Simulation summary

Crystal & Symmetry & Method & Result \\
\hline
CdAg₂SiTeSe₃ & Cm & r2SCAN+rVV10 & theoretical density 5.64 g/cm^3; E_compound − E_competing phases 62 meV per atom; cohesive energy per atom 3.23 eV per atom \\
FeMn₃S₆ & R-3 & r²SCAN & mean atomic volume 17.7 Å³/atom \\
Cd(NH2)I & Pmma & HSE06 & calculated Eg 3.43 eV \\
ZrFe₂O₅ & Cmcm & r2SCAN+U & modulus of rigidity (G) 65 GPa; modulus of elasticity in tension 172 GPa \\